## LaTi4Se8 (space group C2)
r2SCAN results
density ρ: 4.90 g/cm3
E_compound − E_competing phases: 22 meV/atom
cohesive energy (E_coh): 4.82 eV atom⁻¹

## Cu2MnSiS4 (space group Pmn21)
r2SCAN results
density ρ: 3.82 g/cm3
E_compound − E_competing phases: -9 meV/atom
cohesive energy (E_coh): 4.15 eV atom⁻¹
measured: density = 3.74 g/cm³ (orthorhombic, calculated from X-ray cell)

## PdTe2 (space group P-3m1)
rev-vdW-DF2 results
density ρ: 8.10 g/cm3
E_compound − E_competing phases: -48 meV/atom
density of states at the Fermi energy: 0.50 per eV per atom
measured: density = 8.33 g/cm³ (Cd(OH)2 (C6) type, single crystal, pycnometry)

## Ta5Se4 (space group I4/m)
r2SCAN results
density ρ: 12.16 g/cm3
E_compound − E_competing phases: 133 meV/atom
cohesive energy (E_coh): 6.10 eV atom⁻¹
density of states at the Fermi energy: 0.47 per eV per atom

## BiTeBr (space group P3m1)
r2SCAN+D4 results
density ρ: 6.48 g/cm3
E_compound − E_competing phases: -38 meV/atom
measured: density = 6.65 g/cm³

## TaW3 (space group Fm-3m)
r2SCAN results
density ρ: 18.65 g/cm3
E_compound − E_competing phases: 6 meV/atom
cohesive energy (E_coh): 8.06 eV atom⁻¹
density of states at the Fermi energy: 0.40 per eV per atom

## SrCoF5 (space group P2_1/c)
r2SCAN+U results
density ρ: 4.36 g/cm3
E_compound − E_competing phases: -29 meV/atom

## Ca2HoTaO6 (space group P2_1/c)
r2SCANh results
density ρ: 6.71 g/cm3
E_compound − E_competing phases: -2 meV/atom